{"formula": "the reaction cyclo[CCCH2CH2CHCHCH2CH2]* → cyclo[CCCH2CH2CHCHCH2CH]* + H* on Ru(0001)", "xc": "rev-vdW-DF2", "dTS(C-H), breaking bond [Å]": 1.57, "imaginary frequency of the transition state (magnitude, rigid slab) [cm⁻¹]": 934, "net Bader charge of the adsorbate at the transition state [e]": -0.95, "zero-point energy contribution to the forward activation barrier [eV]": -0.17}
{"formula": "reaction MoO2(acac)2* + O* → MoO2(CH3C(O)CHC(CH2)O)(acac)* + OH* on Mo(111)", "case": "acac: acetylacetonate", "xc": "rev-vdW-DF2", "dTS(C-H), breaking bond [Å]": 1.42, "transition-state H–O distance for the bond being formed [Å]": 1.27, "imaginary frequency of the transition state (magnitude, rigid slab) [cm⁻¹]": 1474, "net Bader charge of the adsorbate at the transition state [e]": -4.08, "zero-point energy contribution to the forward activation barrier [eV]": -0.13}